Calculated properties

CuAl3As2Se2 (P-4m2), Al on Cu's site, in the growth that favours it most by r²SCAN with HSE06 band edges (remark: further charges may be stable) => energy of defect formation with the Fermi level at the gap centre 1.40 eV
Al5Rh2(10-11) slab (P6_3/mmc), Al termination above Al and 2 Rh and, on the other side, Al termination above 2 Rh by r2SCAN => γ_avg 1.78 J/m², directionally averaged mean tensile surface stress f 1.5 N/m